Calculated properties

Hf0.5Zr0.5O2:Fe (Pca2₁, 6.25% cation-site substitution, 1.56% of O sites vacant for charge balance), stress-free, one quasi-random Hf15Zr15Fe2O63 cell, single domain, axis 1 the long one and 3 along the polarization as counted from fluorite | r2SCAN meta-GGA (remark: not checked against measurements) | stress-form piezoelectric constant (e33): -1.56 C/m² | stress-form piezoelectric constant (e31): -2.35 C/m² | stress-form piezoelectric constant (e32): -1.88 C/m² | stress-form piezoelectric constant (e15): -0.34 C/m² | stress-form piezoelectric constant (e24): 0.65 C/m²
wurtzite GaN with Y on 16.7% of the cation sites, (0001) film at +3% biaxial strain, one quasi-random Ga40Y8N48 cell, single domain | r2SCAN meta-GGA (remark: not checked against measurements) | stress-form piezoelectric constant (e33): 1.80 C/m² | stress-form piezoelectric constant (e31): -0.30 C/m² | stress-form piezoelectric constant (e15): -0.14 C/m² | thin-film piezoelectric stress constant e31,f (clamped): -1.00 C/m²